Simulation summary

compound & case & theory & remark & base-10 logarithm of the forward reaction rate constant (s⁻¹) from the adsorbed complex at 300 °C & base-10 logarithm of the forward reaction rate constant (s⁻¹) from the adsorbed complex at 400 °C \\
\hline
OH-terminated α-cristobalite SiO$_2$(101) with 4.9 OH nm⁻² as single silanols & reaction O-SiHMe(OEt)* + H2O → O-SiHMe(OH)* + EtOH (co-reactant's ligand exchange; following O-H* + SiHMe(OEt)2 → O-SiHMe(OEt)* + EtOH; the grafted Si is bonded to one O of the surface), slab area 1.63 nm² per cell & transition-state theory on HSE06-D3(BJ)//r2SCAN+rVV10 & r2SCAN+rVV10 missed its lab check on barriers; a higher saddle may lie on the way & 0.8 & 2.4 \\